| formula | system | theory | remark | transition level above valence band of β-Ga2O3 (+1/0) [eV] |
|---|---|---|---|---|
| an O vacancy near the interface of amorphous SiO2 on β-Ga2O3(-201) | 2.9 Å into the β-Ga2O3 from interface 1, at a site bonded to 4 Ga | r2SCAN | one site in one model; a metastable level in HSE06; the same calculation in HSE06 missed its lab check | 1.68 |